Br$_4$InRbZn (P2$_1$/m) was studied in r2SCAN+rVV10, where its m*$_{DOS}$ (electrons) equals 0.77 mₑ, its conduction-band effective DOS at 300 K equals 1.7e+19 cm^-3, its CB1–CB2 separation equals 0.57 eV, its hole effective mass equals 1.6 mₑ, its m*$_{DOS}$,h equals 2.5 mₑ and its effective density of states in the valence band at 300 K equals 1e+20 cm^-3.

Within r2SCAN meta-GGA, the 193Ir Mössbauer parameters of Ga$_7$Ir$_3$ (Im$\bar{3}$m) is found to have an iridium isomer shift referenced to metallic iridium of 0.16 mm/s.

cesium bismuth molybdate (P$\bar{3}$) was studied in r2SCAN meta-GGA, where its number of electrons in occupied 4d states per Mo atom equals 3.4, its occupied Mo 4d band center relative to the valence band maximum equals -3.69 eV, its number of electrons in occupied 2p states per O atom equals 4.8 and its occupied O 2p band center relative to the valence band maximum equals -2.07 eV.

CsPPbS$_4$ (Pnma) was studied in r2SCAN+rVV10 shifted to the HSE06 gap, where its direct optical absorption onset E$_{onset}$ at 1 μm⁻¹ equals 3.36 eV, its calculated energy difference ΔE (absorption onset minus band gap) equals 0.16 eV, its direct optical absorption onset E$_{onset}$ at 10 μm⁻¹ equals 3.86 eV, its direct contribution to the absorption coefficient at 589 nm equals 0.00 per μm and its theoretical maximum power conversion efficiency of a 0.5 μm thick solar cell from direct absorption equals 1.8 %.

Within r2SCAN meta-GGA, Ni$_3$PtSi$_4$ (Pm) is found to have an ε$_2$^inter(3 eV) of 13 and an ε$_2$^inter(5 eV) of 13.

Within r2SCAN meta-GGA, CaO$_{10}$P$_2$Zn$_2$ (Pbcn) is found to have a spacing between the uppermost valence band and the next one of like spin of 0.00 eV.

Within r2SCAN with spin–orbit coupling, potassium nitrate phase IV (Pnma) is found to have a valence-band spin splitting of 0.00 meV, a valence-band linear Rashba/Dresselhaus spin-splitting coefficient of 0.00 eV Å, a spin splitting of the conduction band of 0.00 meV and a coefficient α of the linear-in-k spin splitting in the conduction band of 0.00 eV Å.

Ca$_2$PtSn$_2$ (C2/m) was studied in r2SCAN meta-GGA, where its D(E$_F$) equals 0.35 per eV per atom.

Within r2SCAN meta-GGA, Al$_3$CuHf$_2$ (P6$_3$/mmc) is found to have a ratio of absorption cross-section to particle volume for a small sphere suspended in water at wavelengths of 400 to 700 nm of 13 μm²/μm³ and a ratio of absorption cross-section to particle volume for a small sphere suspended in water at wavelengths of 700 to 1350 nm of 5.1 μm²/μm³.

As$_4$Ca$_2$CuPd$_3$ (P$\bar{4}$m2) was studied in r2SCAN meta-GGA, where its average Bader volume of Ca equals 14.1 Å³, its average Bader volume of Pd equals 20.2 Å³, its average Bader volume of Cu equals 14.6 Å³ and its average Bader volume of As equals 21.2 Å³.

AuInPdPt (F$\bar{4}$3m) was studied in r2SCAN meta-GGA, where its V/N equals 16.8 Å^3/atom.

GdMg$_3$Tl$_2$Y$_2$Zn (Amm2) was studied in r2SCAN meta-GGA, where its Gd-5d N(E$_F$) per eV per Gd atom equals 0.58, its Gd-4f N(E$_F$) per eV per Gd atom equals 0.036, its Y-4d N(E$_F$) per eV per Y atom equals 0.58, its Zn-3d N(E$_F$) per eV per Zn atom equals 0.003, its Tl-6s N(E$_F$) per eV per Tl atom equals 0.004 and its Tl-6p N(E$_F$) per eV per Tl atom equals 0.44.

Within r2SCAN meta-GGA, CaMgSn (P21/m) is found to have an average Bader volume of Ca of 15.9 Å³, an average Bader volume of Mg of 8.8 Å³ and an average Bader volume of Sn of 56.1 Å³.

Within r2SCAN meta-GGA, Ir$_5$Ti$_6$Zn (C2/m) is found to have a principal component of the electric field gradient at the zinc site of 1.67 ×10²¹ V/m², an EFG asymmetry parameter η at the Zn site of 0.07, an absolute value of the nuclear quadrupole coupling constant of zinc of 4.92 MHz and a max. NQR freq. (Zn) of 1.47 MHz.

Within r2SCAN meta-GGA, IrRuScSi$_2$ (I$\bar{4}$m2) is found to have a number of electrons in occupied 3p states per Si atom of 2.9 and a Si 3p-band center vs. E$_F$ (occupied states) of -4.26 eV.

Within r2SCAN meta-GGA, BaAgSF (P4/nmm) is found to have a C$_{11}$ of 105 GPa, a C$_{12}$ of 31.9 GPa, a C$_{13}$ of 44.8 GPa, a C$_{33}$ of 73.4 GPa, a C$_{44}$ of 32.1 GPa and a C$_{66}$ of 21.0 GPa.

Ba$_5$O$_{12}$Pu$_2$ (P$\bar{1}$) was studied in r2SCAN shifted to the HSE06 gap, where its refractive index n at 47° from [010] (λ = 589 nm) equals 2.09, its n (λ = 589 nm, E at 30° to a) equals 2.11 and its n(589 nm) at 13° from c equals 2.14.

Within r2SCAN meta-GGA, Fe$_2$Pd$_6$Zn (Fmmm) is found to have a ρλ product along the least favorable axis of 28.7 ×10⁻¹⁶ Ω m².

Within r2SCAN+U+rVV10, NH4CuPO4·H2O (Pmn21) is found to have an energy above the convex hull of 16 meV per atom and a D$_{calc}$ of 2.79 g/cm^3.

Within r2SCAN meta-GGA, Cu$_2$IrY$_2$ (C2/m) is found to have a lightness (L*) of 78, an a* (CIELAB colour) of 3, a colour coordinate b* of 0.00 and a CIELAB chroma C* of 3.

CrInS$_4$Zn (Imma) was studied in r2SCAN shifted to the HSE06 gap, where its refractive index n$_a$ at 589 nm equals 2.82, its real part of the refractive index for E ∥ b at 589 nm equals 2.79 and its c-axis refractive index at 589 nm equals 2.81.

Within r2SCAN+rVV10 shifted to the HSE06 gap, AgKS$_3$Th (Cmcm) is found to have a refractive index n$_a$ at 589 nm of 2.53, a real part of the refractive index for E ∥ b at 589 nm of 2.30 and a c-axis refractive index at 589 nm of 2.51.

InSnSb (P63mc) was studied in r2SCAN+rVV10, where its density of states at the Fermi energy including spin-orbit interaction equals 0.37 per eV per atom.

In$_2$Mg$_2$Ni$_3$ (R$\bar{3}$m) was studied in r2SCAN meta-GGA, where its bare intraband plasma frequency ħω_p equals 4.84 eV, its smallest principal value of unscreened ħω_p equals 4.16 eV, its ħω of the lowest plasmon equals 13.01 eV, its Q$_{LSP}$ (−ε′/ε″) at 633 nm equals 0.61, its solar absorptance α$_s$ (opaque) equals 39 % and its daylight transmittance of a 10 nm film equals 41 %.

Within HSE06 hybrid DFT, Pm3TmS6 (R-3) (remark: 4f levels left out) is found to have a calculated VBM–CBM gap of 3.55 eV.

Am2Pd2Zn (Immm) was studied in r2SCAN meta-GGA, where its net spin moment equals 2.88 Bohr magnetons per atom.

BaI$_6$U (Cc) was studied in r2SCAN+rVV10, where its avg. Bader charge (Ba) equals 1.52 e, its avg. Bader charge (U) equals 1.99 e and its avg. Bader charge (I) equals -0.59 e.

Within r2SCAN meta-GGA, Li7Sn2 (Cmmm) is found to have a C$_{11}$ of 56.8 GPa, a C$_{12}$ of 20.0 GPa, a C$_{13}$ of 12.5 GPa, a C$_{22}$ of 68.1 GPa, a C$_{23}$ of -7.0 GPa and a C$_{33}$ of 84.0 GPa.

Within r2SCAN meta-GGA, AgGa2O2(AsO4) (C2/c) is found to have a m*$_{DOS}$ (electrons) of 0.34 mₑ, a conduction-band effective DOS at 300 K of 5e+18 cm^-3, a CB1–CB2 separation of 2.81 eV, a hole effective mass of 12 mₑ, a m*$_{DOS}$,h of 18 mₑ and an effective density of states in the valence band at 300 K of 2e+21 cm^-3.

Within r2SCAN meta-GGA, GeHoPd$_2$ (Pnma) is found to have a bare plasma frequency ω$_{pl}$ of 2.37 eV, an rms electron group velocity at E$_F$ of 3.60 ×10⁵ m/s, a resistivity–mean free path product (ρλ) of 34.2 ×10⁻¹⁶ Ω m², a lowest free-carrier plasma energy of 1.99 eV, a largest principal plasma frequency of 2.81 eV and a resistivity–mean free path product along the best axis of 24.8 ×10⁻¹⁶ Ω m².

Within r2SCAN meta-GGA, CoLa$_8$Ru$_2$ (C2/m) is found to have an avg. Bader charge (La) of 0.70 e, an avg. Bader charge (Co) of -1.63 e and an avg. Bader charge (Ru) of -1.98 e.

Within r2SCAN+rVV10, BaCd$_2$Cs$_2$S$_4$ (C2/m) is found to have an effective hole mass along the crystallographic c axis of 1.2 mₑ, a hole effective mass along [010] of 1.5 mₑ and an effective mass of holes normal to the (100) plane of 22 mₑ.